binary-encounter-Bethe (BEB) theory on G0W0 levels//ωB97X-D3(BJ) gives gaseous SiOF(OH) (name: fluoro(hydroxo)oxosilicon) (remark: this method missed its lab check) a maximum total ionisation cross section by electron impact of 7.09 Å².